| Crystal | Symmetry | Functional | Result |
|---|---|---|---|
| SrTeO4 | No. 60 | r²SCAN | rms displacement u_rms of O along [100] at T = 298 K 0.104 Å; rms displacement of O along the b axis at 298 K 0.099 Å; root-mean-square displacement of oxygen along the c axis at 298 K 0.103 Å |
| CuAlP2S6 | No. 146 | r2SCAN and r2SCAN+rVV10 | largest electro-optic tensor element r_ij 1.73 pm/V; maximum electro-optic figure of merit n³r 15.2 pm/V; maximum electro-optic figure of merit n³r/ε (ε along the field) 3.07 pm/V |